DFT results

Compound	Case	Method	Remark	Result
one Ne atom on free-standing monolayer h-BN with a triangular nine-atom hole (six B and three N) whose 9 rim atoms each carry one H	-	rev-vdW-DF2 on r2SCAN+rVV10 geometries	r2SCAN+rVV10 missed its lab check on the few such cases measured; partly strain, at r2SCAN+rVV10's lattice constant; only a gas that has settled in a well meets a barrier	saddle-point energy for passage through the sheet, referenced to the gas phase -0.008 eV
monoclinic HfO2	Si(O) center, substitutional on Wyckoff letter e (multiplicity 4), CN(Hf) = 3, CN(O) = 1, overall mean neighbour distance 2.19 Å	r2SCAN with HSE06 band edges	the host's gap may be too narrow	trap level E_t − E_v (+2/0) 4.20 eV; trap depth E_c − E_t (+2/0) 1.49 eV